Computed values

PBE0-D3(BJ) gives the gas-phase reaction CH2CHCCH → CH2CCCH + H a reaction enthalpy at 298 K of 393.0 kJ/mol and a reaction entropy at 298 K and 1 bar of 124 J/(mol K). r²SCAN-D4//ωB97X-D3(BJ) predicts that the gas-phase formation of In(CH3O)Cl2 and HCl from InCl3 and CH3OH by protonolysis has a reaction enthalpy at 298 K of 77.5 kJ/mol. r²SCAN-D4//ωB97X-D3(BJ) predicts that the abstraction MoO2I2(g) + SiCl3(g) → MoO2I(g) + SiCl3I(g) (remark: the same calculation in ωB97M-V missed its lab check on transition metals' reaction enthalpies) has a reaction enthalpy at 298 K of 6.1 kJ/mol. r²SCAN-D4//ωB97X-D3(BJ) gives the gas-phase silylation Ir(C2H4)2Cp + SiH4 → Ir(C2H4)2(SiH3) + CpH (remark: not checked against measurements) a reaction enthalpy at 298 K of 104.4 kJ/mol. ωB97M(2)//PBE0-D3(BJ) predicts that the gas-phase reaction [CH3][N]1[SiH]2[N]([CH3])[C]12[CH3] → [CH3][N]1[SiH]2[N][C]12[CH3] + CH3 has a reaction enthalpy at 298 K of 282.8 kJ/mol. ωB97M(2)//PBE0-D3(BJ) predicts that the gas-phase reaction SiH3(NSi2H6) + H2O → SiH2(NSi2H6)(OH) + H2 (NSi2H6: disilylamido) has a reaction enthalpy at 298 K of -94.3 kJ/mol. r²SCAN-D4//PBE0-D3(BJ) predicts that the gas-phase reaction Al(acac)Cl2 → Al(CH3C(O)CHC(CH2)O)Cl + HCl (acac: acetylacetonate) (remark: not checked against measurements) has a reaction enthalpy at 298 K of 307.2 kJ/mol. r²SCAN-D4//ωB97X-D3(BJ) predicts that the gas-phase reaction Zr(N(CH3)2)4 + SiH(NH2)3 → ZrH(N(CH3)2)3 + Si(NH2)3(N(CH3)2) (second reactant: a molecular model of a hydride on nitride; surface modeled: silicon nitride) (remark: not checked against measurements) has a reaction enthalpy at 298 K of 26.0 kJ/mol. ωB97M-V//ωB97X-D3(BJ) predicts that the gas-phase formation of Rh(HCOO)(CO)2 and HCl from RhCl(CO)2 and HCOOH by protonolysis (remark: this method missed its lab check on transition metals' reaction enthalpies) has a reaction enthalpy at 298 K of -33.6 kJ/mol, a Gibbs energy of reaction at 100 °C and 1 bar of -17.8 kJ/mol, a Gibbs energy of reaction at 200 °C and 1 bar of -13.8 kJ/mol, a Gibbs energy of reaction at 300 °C and 1 bar of -9.9 kJ/mol and a Gibbs energy of reaction at 400 °C and 1 bar of -6.2 kJ/mol. optB88-vdW//PBE0-D3(BJ) predicts that the gas-phase reaction vtms → Si(CH3)3 + CH2CH (vtms: vinyltrimethylsilane, SiC5H12) (remark: not checked against measurements) has a reaction enthalpy at 298 K of 394.7 kJ/mol. rev-vdW-DF2//PBE0-D3(BJ) gives the gas-phase reaction Al(CH3CH(CH2)CH3)3 → AlH(CH3CH(CH2)CH3)2 + CH3C(CH2)CH3 (remark: the same calculation in ωB97M-V missed its lab check) a reaction enthalpy at 298 K of 94.9 kJ/mol. PBE0-D3(BJ)//ωB97X-D3(BJ) gives the ligand redistribution TaF5(g) + TiCl4(g) → TaClF4(g) + TiCl3F(g) (remark: not checked against measurements) a reaction enthalpy at 298 K of 6.1 kJ/mol. r²SCAN-D4//PBE0-D3(BJ) gives the gas-phase reaction RhF6 → RhF4 + F2 (remark: not checked against measurements) a reaction enthalpy at 298 K of 296.3 kJ/mol. CCSD(T)//PBE0-D3(BJ) gives the gas-phase reaction TiCl3(NHEt) → TiCl3(NH2) + C2H4 (remark: not checked against measurements) a reaction enthalpy at 298 K of 84.4 kJ/mol. CCSD(T)//ωB97X-D3(BJ) gives the gas-phase ligand exchange MoOCl4 + Zn(C2H5)2 → MoO(C2H5)Cl3 + Zn(C2H5)Cl (remark: not checked against measurements) a reaction enthalpy at 298 K of -95.4 kJ/mol. ωB97M-V//PBE0-D3(BJ) gives the gas-phase reaction SiHMe3 + H2O → SiMe3(OH) + H2 a reaction enthalpy at 298 K of -91.5 kJ/mol, a Gibbs energy of reaction at 298 K and 1 bar of -86 kJ/mol, a Gibbs energy of reaction at 500 K and 1 bar of -83 kJ/mol and a Gibbs energy of reaction at 700 K and 1 bar of -81 kJ/mol.